| Formula | Symmetry | Method | Theoretical band gap [eV] |
|---|---|---|---|
| orthorhombic Np₂Ni₃Si₅ | Ibam | r2SCAN | 0.00 |